According to DFT-PBEsol, ordered Sn0.0625Si0.25Ge0.6875 [Pm] has a mixing enthalpy with respect to Pm Sn5Ge11 and Pm Si5Ge11 of 10.95 meV atom⁻¹.

According to DFT-HSE06, Sn2Si3Ge11 [Pm] (remark: doubtful: it includes the strain energy of another functional's geometry) has a mixing enthalpy with respect to Pm Sn5Ge11 and Pm Si5Ge11 of 30.33 meV atom⁻¹.

According to DFT-r2SCAN, Sn3Si2Ge11 [Pm] has a mixing enthalpy with respect to Pm Sn5Ge11 and Pm Si5Ge11 of 13.25 meV atom⁻¹.